First-principles data

Sr(AsF6)(BF4) (space group Pnma) | DFT-r2SCAN | hole mass (along b) 11 m_e
melilite-type Sr2CoGe2O7 | r²SCAN+U | hole mass (in the ab plane) 18 m_e
Mg3Ta2O8 (space group C2/c) | DFT-r2SCAN | hole mass (at 14° from a) 3.1 m_e | hole mass (along b) 4.6 m_e | hole mass (at 14° from the normal to the ab plane) 9.9 m_e
CoAuS2 (space group R-3m) | DFT-r2SCAN | hole mass (in the ab plane) 1.4 m_e | hole mass (along c) 0.61 m_e